Calculated properties

* monoclinic BiSbTe3 (P2/m), substitutional strontium on the bismuth site, alloy with ordered site occupancies: r2SCAN+rVV10 shortest Sr–Te bond length, q = -1 3.22 Å, magnitude of the Sr displacement from its lattice site for defect charge -1 0.04 Å